Simulation summary

BaV2O6 (space group Ccce); G0W0 with spin-orbit coupling; calculated band gap: 4.17 eV
iron aluminum oxide FeAl2O4 (space group I41/amd); r2SCAN+U; density: 4.26 g/cm³; energy above competing phases: -7 meV/atom; vs measured: FeAl2O4 (spinel, Fd-3m): density = 4.256 g/cm³ (X-ray)
AgZn2GaTe4 (space group I-42m), temperature: 900, bands: hse06, carriers: electrons, doping: 19; strained cells' levels (r2SCAN, without spin-orbit coupling); electrons' deformation potential: 6.9 eV
V2Te3I4 (space group P-3m1); r2SCAN+D4; calculated least direct gap: 1.00 eV
ZnAlON (space group R3m), temperature: 300, grain: 2; Boltzmann equation in r2SCAN; mean lattice thermal conductivity at 300 K by the Boltzmann equation in r2SCAN: 49.12 W/(m K); lattice thermal conductivity in its worst direction at 300 K by the Boltzmann equation in r2SCAN: 42.45 W/(m K); ratio of the best direction's lattice thermal conductivity to the worst's at 300 K by the Boltzmann equation in r2SCAN: 1.24; mean width of the phonons, as a share of their frequency, at 300 K by the Boltzmann equation in r2SCAN: 0.59 %; share of the lattice thermal conductivity that is tunnelling between modes at 300 K by the Boltzmann equation in r2SCAN: 0.45 %; mean lattice thermal conductivity in grains of 2 nm at 300 K by the Boltzmann equation in r2SCAN: 2.87 W/(m K)
aluminum tungsten oxide Al6WO12 (space group R-3); HSE06; formation energy: -2.90 eV per atom
Ni2W(CN)8 (space group I4/mcm); r2SCAN; calculated band gap: 1.18 eV
iron beryllium gallium boride FeBe7GaB (space group R-3m); PBEsol; magnetic moment: 0.00 μB per atom
barium vanadium molybdenum oxide Ba2VMoO6 (space group Fm-3m); r2SCAN; bulk modulus: 149 GPa
LuScSbTe (space group Pmma), spin-orbit: if heavy; Ziman's formula (on r2SCAN's electron-phonon coupling, with PBEsol's spin-orbit correction); rise of the phonon-limited resistivity with temperature at 300 K in r2SCAN, with any correction for spin-orbit coupling: 0.360 % per K
silver telluride AgTe (space group Pbca); r2SCAN+rVV10; formation energy: -0.05 eV per atom
silver copper vanadium oxide AgCuVO4 (space group Pnma); r2SCAN+U; bulk modulus: 99 GPa
magnesium beryllium oxide MgBe2O3 (space group Cmc21), (310)-oriented surface; r2SCAN; surface energy: 1.44 J/m²
K2MgHgCdTe4 (space group I222); r2SCAN+rVV10; density: 4.95 g/cm³; energy above competing phases: 22 meV/atom; cohesive energy: 2.57 eV/atom
K2C6F (space group P-3m1); r2SCAN; least plasma energy over polarisations: 1.27 eV; ratio of the second-greatest to the greatest of the three principal plasma energies: 1; share of sunlight that a flat surface absorbs: 45 %; transmittance of daylight through a film 10 nm thick: 90 %; plasmonic quality −ε1/ε2 at 633 nm: 1.94; reflectance at 633 nm: 60 %
MgGaSiAs3 (space group Cc); r2SCAN+rVV10; density: 4.16 g/cm³; energy above competing phases: 20 meV/atom; cohesive energy: 3.54 eV/atom